HSE06 gives Rb₃BS₃ [P2₁/c, monoclinic] a calculated electronic band gap of 3.7 eV.
r2SCAN predicts that SrPdIn2Ge [I4mm] has a plasma energy ħω_p of 5.08 eV, a root mean square (RMS) electron velocity on the Fermi surface of 8.27 ×10⁵ m/s, a ρ·λ of 16.0 ×10⁻¹⁶ Ω m², a lowest Drude plasma frequency of 4.92 eV, a plasma frequency along the direction where it is highest of 5.16 eV and a figure of merit ρλ along the optimal transport axis of 15.9 ×10⁻¹⁶ Ω m².
r2SCAN gives Ta₄Ru₅Al [P4/mmm, tetragonal] (remark: metallic, and in good metals electrons carry most of the heat) a ratio of bulk modulus to shear modulus of 2.75, a longitudinal acoustic velocity of 5.30 km/s, a transverse sound velocity of 2.62 km/s, a vm of 2.94 km/s, a Debye temperature θD of 353 K and a κL,min of 0.95 W/m-K.
r2SCAN+U+rVV10 gives Co₂MnO₆ [Cmce, orthorhombic] an average Bader volume of Co of 6.7 Å^3, an average Bader volume of Mn of 6.7 Å^3 and an average Bader volume of O of 12.0 Å^3.
r2SCAN+rVV10 gives KBaPS₄ [Pnma, orthorhombic] a formation energy relative to the convex hull of 0.0 meV per atom, a cohesive energy of 4.12 eV/atom and a volumetric mass density of 2.91 g/cm^3.
r2SCAN gives HfPd6Au2 [P42/mnm] a formation energy of -0.5 eV/atom.
r2SCAN gives MgPd₂Au₅ [Pbam, orthorhombic] a plasma energy ħω_p of 5.30 eV, a root mean square (RMS) electron velocity on the Fermi surface of 9.11 ×10⁵ m/s, a ρ·λ of 16.8 ×10⁻¹⁶ Ω m², a lowest Drude plasma frequency of 5.13 eV, a plasma frequency along the direction where it is highest of 5.47 eV and a figure of merit ρλ along the optimal transport axis of 15.5 ×10⁻¹⁶ Ω m².
r2SCAN gives Mg₃MnRh₃ [R3̄m, rhombohedral] a largest sphere-integrated spin magnetisation of 4.03 Bohr magnetons.
r2SCAN predicts that ordered Cr₂Ge₀.₅Si₀.₅C [P6̄m2, hexagonal] has an average imaginary part of the interband relative permittivity (800–2500 nm) of 37.
r2SCAN+rVV10 shifted to the HSE06 gap gives Cs₃YU₂Se₆ [C2/m, monoclinic] a 589 nm refractive index along an indicatrix axis inclined at 22° to b of 1.96, a n(589 nm) at 23° from the a axis of 2.13 and a refractive index at 589 nm approximately along c* of 2.27.
r2SCAN predicts that RbTa3O6(SeO3)2 [P-3m1] has a calculated minimum direct band gap with spin-orbit coupling of 3.08 eV.
r2SCAN gives MnP-type nickel monosilicide [Pnma, orthorhombic] a ρλ along the worst axis of 15.2 ×10⁻¹⁶ Ω m².
HSE06 predicts that Rb₂TlFeO₄ [I4̄, tetragonal] has a calculated electronic band gap of 2.6 eV.
r2SCAN gives La₃Ni₂Si₂ [Immm, orthorhombic] a C44 of 12.3 GPa, a C55 of 19.0 GPa and a C66 of 38.4 GPa.
r2SCAN gives SrMnIrGe₂ [I4̄m2, tetragonal] a calculated electronic band gap of 0.0 eV.
r2SCAN gives Sc₄IrCu₃ [R3̄m, rhombohedral] (remark: metallic, and in good metals electrons carry most of the heat) a ratio of bulk modulus to shear modulus of 2.44, a longitudinal acoustic velocity of 5.00 km/s, a transverse sound velocity of 2.57 km/s, a vm of 2.88 km/s, a Debye temperature θD of 335 K and a κL,min of 0.86 W/m-K.